Computed values

We ran r2SCAN+rVV10 on the Fd-3m C (110)/Pmc21 ScAlN2 (110) [wurtzite (10-10)] interface, coincidence cell 2 and found that its shortest interfacial contact distance is 1.38 Å.

We ran r2SCAN+rVV10 on Fm-3m HfN(100) on P63mc BeO(11-20) and found that its shortest interfacial contact distance is 1.85 Å and its interfacial dipole energy is -0.944 eV.